First-principles data

Task: estimate the the study of a defect (r2SCAN, against HSE06's band edges, with one trapped carrier's self-interaction removed) result for Zn replacing Ti in Ba3SrTi4O12 in I4mm.
Answer: defect formation energy for a midgap Fermi level, minimized over the allowed atomic chemical potentials -0.03 eV